DFT results

Task: estimate the DFT-r2SCAN result for NbRu<sub>2</sub>Si<sub>2</sub>Zr in Pm, No. 6 (at 2 GPa).
Answer: cell volume per atom 15.2 Å³ per atom